Calculated properties

According to Boltzmann equation in r2SCAN, chalcopyrite silver aluminum telluride has an off-diagonal fraction κ_OD/κ_L at room temperature (BTE, r2SCAN) of 4.97 %, a lattice thermal conductivity anisotropy ratio κ_max/κ_min at room temperature (BTE, r2SCAN) of 1.05, a 300 K lattice thermal conductivity (LTC) in the lowest-κ direction from r2SCAN Boltzmann transport calculations of 1.56 W/m·K, a mean ratio of phonon line width to phonon frequency at room temperature (DFT-BTE, r2SCAN) of 2.55 %, a directionally averaged lattice thermal conductivity κ_L at room temperature from the r2SCAN phonon BTE of 1.61 W/m·K and an average lattice thermal conductivity at room temperature for a grain size of 20 nm (r2SCAN) of 0.613 W/m·K.